First-principles data

Crystal & Space group & Case & Functional & Remark & Result \\
\hline
Ga1 In3 Rh3 & R$\bar{3}$m & substitutional silver on the indium site (Ag$_\text{In}$), 16.7% Ag doping & DFT (LDA) & - & near-Fermi-level density of states (DOS, window half-width ≈ 0.4 eV) 0.477 states/eV per atom \\
ordered Hf$_{0.5}$Zr$_{2.5}$Ru$_2$ & P4/mmm & substitutional platinum on the ruthenium site (Pt$_\text{Ru}$) (site 1 of 2), 25% Pt doping & DFT (r2SCAN) & - & near-Fermi-level density of states (DOS, window half-width ≈ 0.4 eV) 0.659 states/eV per atom \\
Be1 Cu3 S4 & P$\bar{4}$3m & - & DFT (LDA) & - & near-Fermi-level density of states (DOS, window half-width ≈ 0.4 eV) 0.598 states/eV per atom \\
Ir1 O4 Ru1 & Cmmm & - & optB88-vdW & - & near-Fermi-level density of states (DOS, window half-width ≈ 0.4 eV) 0.491 states/eV per atom \\
Ir1 Sb2 Zr6 & P31m & neutral zirconium vacancy (V$_\text{Zr}$) (13-fold site), 27-atom supercell & hybrid DFT (HSE06) & - & near-Fermi-level density of states (DOS, window half-width ≈ 0.4 eV) 0.675 states/eV per atom \\
Mn2FeAl3 & P4/mmm & Pb substituting for Al (13-fold site), 1 in 12 & r2SCAN+rVV10 & - & near-Fermi-level density of states (DOS, window half-width ≈ 0.4 eV) 0.620 states/eV per atom; spin polarization P close to the Fermi level -29.16 %; net spin magnetization integrated over the cell 24.96 Bohr magnetons; highest spin magnetic moment among all atomic sites 3.354 Bohr magnetons \\
Ga4 Pt1 Ru3 & R$\bar{3}$m & - & HSE12 & - & near-Fermi-level density of states (DOS, window half-width ≈ 0.4 eV) 0.182 states/eV per atom \\
As2 Au1 F12 & P$\bar{1}$ & substitutional oxygen on the fluorine site (O$_\text{F}$) (site 5 of 6), 1 of 24 replaced & r2SCAN+D3(BJ) & - & near-Fermi-level density of states (DOS, window half-width ≈ 0.4 eV) 0.096 states/eV per atom \\
BaSrFe4Se8 & P4/m & - & TM & not the ground state & near-Fermi-level density of states (DOS, window half-width ≈ 0.4 eV) 0.484 states/eV per atom; spin polarization P close to the Fermi level 73.84 %; highest spin magnetic moment among all atomic sites 2.636 Bohr magnetons \\
Ca2 Ga7 Ge1 & P$\bar{4}$m2 & - & hybrid DFT (HSE06) & - & near-Fermi-level density of states (DOS, window half-width ≈ 0.4 eV) 0.210 states/eV per atom \\
Au4 Ca3 Zn7 & P$\bar{1}$ & neutral gold vacancy (V$_\text{Au}$) (5-fold site), 28-atom supercell & DFT (r2SCAN) & - & near-Fermi-level density of states (DOS, window half-width ≈ 0.4 eV) 0.398 states/eV per atom \\
Ga2 La6 N1 O1 & Fm$\bar{3}$m & neutral gallium vacancy (V$_\text{Ga}$), 30-atom supercell & hybrid DFT (HSE06) & - & near-Fermi-level density of states (DOS, window half-width ≈ 0.4 eV) 0.581 states/eV per atom \\
Cu7 Pd1 Pt4 & P$\bar{3}$m1 & substitutional manganese on the copper site (Mn$_\text{Cu}$) (site 1 of 4), 14.3% Mn doping & r2SCAN-L & - & near-Fermi-level density of states (DOS, window half-width ≈ 0.4 eV) 0.494 states/eV per atom; spin polarization P close to the Fermi level -8.55 %; net spin magnetization integrated over the cell 4.228 Bohr magnetons; highest spin magnetic moment among all atomic sites 3.709 Bohr magnetons \\
Co1 La2 N1 Ni1 & P4/mmm & - & N12 & - & near-Fermi-level density of states (DOS, window half-width ≈ 0.4 eV) 0.700 states/eV per atom \\
Au3 Ca1 Mg2 & P4/mmm & - & TPSS & - & near-Fermi-level density of states (DOS, window half-width ≈ 0.4 eV) 0.370 states/eV per atom \\
CaNiCu4 & P-6m2 & Mg substituting for Ca, 25% Mg & hybrid DFT (HSE06) & - & near-Fermi-level density of states (DOS, window half-width ≈ 0.4 eV) 0.276 states/eV per atom \\
Co4 Ni2 Pd1 Pt1 & Pm & - & hybrid DFT (HSE06) & - & near-Fermi-level density of states (DOS, window half-width ≈ 0.4 eV) 0.269 states/eV per atom; spin polarization P close to the Fermi level 2.15 %; highest spin magnetic moment among all atomic sites 2.284 Bohr magnetons \\
As4 B1 Ga2 In1 & R3m & - & MS0 & - & near-Fermi-level density of states (DOS, window half-width ≈ 0.4 eV) 0.034 states/eV per atom \\
Ti4Zr2C5 & R-3m & neutral Zr-on-Ti antisite (site 1 of 2), 33-atom cell & r2SCAN+D3(BJ)-ATM & - & near-Fermi-level density of states (DOS, window half-width ≈ 0.4 eV) 0.452 states/eV per atom \\
Pd1 Te4 Zr1 & P$\bar{3}$m1 & substitutional molybdenum on the zirconium site (Mo$_\text{Zr}$), 1 of 4 replaced & rev-vdW-DF2 & - & near-Fermi-level density of states (DOS, window half-width ≈ 0.4 eV) 0.484 states/eV per atom; spin polarization P close to the Fermi level 1.79 %; net spin magnetization integrated over the cell 2.017 Bohr magnetons; highest spin magnetic moment among all atomic sites 1.426 Bohr magnetons \\
hexagonal tungsten monocarbide & - & - & hybrid DFT (HSE06) & - & near-Fermi-level density of states (DOS, window half-width ≈ 0.4 eV) 0.097 states/eV per atom \\
Ag1 Cu1 Zn2 & I$\bar{4}$m2 & neutral copper on the zinc site (Cu$_\text{Zn}$) (site 1 of 2), 36-atom supercell & HISS & - & near-Fermi-level density of states (DOS, window half-width ≈ 0.4 eV) 0.193 states/eV per atom \\
Ni1 Pd2 Sc1 & P4/mmm & substitutional copper on the nickel site (Cu$_\text{Ni}$), 25% Cu doping & HSE12s & - & near-Fermi-level density of states (DOS, window half-width ≈ 0.4 eV) 0.120 states/eV per atom; spin polarization P close to the Fermi level -12.43 %; net spin magnetization integrated over the cell 1.996 Bohr magnetons; highest spin magnetic moment among all atomic sites 1.025 Bohr magnetons \\
Ir1 Si2 Ti2 & C2/m & - & DFT (PBEsol) & - & near-Fermi-level density of states (DOS, window half-width ≈ 0.4 eV) 0.627 states/eV per atom \\
C4 Hf1 Mo1 Zr2 & R3m & neutral hafnium vacancy (V$_\text{Hf}$), 32-atom supercell & DFT (r2SCAN) & - & near-Fermi-level density of states (DOS, window half-width ≈ 0.4 eV) 0.348 states/eV per atom \\
Au4 Bi1 Sb1 Sr4 & P4/m & - & r2SCAN+SOC & - & near-Fermi-level density of states (DOS, window half-width ≈ 0.4 eV) 0.480 states/eV per atom; ΔH$_{mix}$ relative to Sr$_2$Au$_2$Bi (P4/mbm) and Sr$_2$Au$_2$Sb (P4/mbm) 3.604 meV per atom \\
rocksalt uranium monoarsenide & - & substitutional zirconium on the uranium site (Zr$_\text{U}$), 1 of 16 replaced & DFT (r2SCAN) & - & near-Fermi-level density of states (DOS, window half-width ≈ 0.4 eV) 1.228 states/eV per atom; spin polarization P close to the Fermi level 74.04 %; net spin magnetization integrated over the cell 41.32 Bohr magnetons; highest spin magnetic moment among all atomic sites 2.483 Bohr magnetons \\
Nb2CSSe & - & neutral S vacancy in a sheet, 35-atom cell & MVS & - & near-Fermi-level density of states (DOS, window half-width ≈ 0.4 eV) 0.291 states/eV per atom \\
C1 Hf4 N6 Ti3 & R3m & - & optB86b-vdW & - & near-Fermi-level density of states (DOS, window half-width ≈ 0.4 eV) 0.348 states/eV per atom \\
ordered Ba$_{0.5}$Sr$_{0.5}$Mg$_2$ & F$\bar{4}$3m & neutral interstitial hydrogen (H$_\text{i}$), 24-atom supercell & DFT (r2SCAN) & - & near-Fermi-level density of states (DOS, window half-width ≈ 0.4 eV) 0.717 states/eV per atom \\
Nb13 Ti3 & Amm2 & - & OFR2 & - & near-Fermi-level density of states (DOS, window half-width ≈ 0.4 eV) 1.518 states/eV per atom \\
Al3 Hf2 Ru1 & R$\bar{3}$m & neutral aluminum vacancy (V$_\text{Al}$), 24-atom supercell & HSEsol & - & near-Fermi-level density of states (DOS, window half-width ≈ 0.4 eV) 0.620 states/eV per atom \\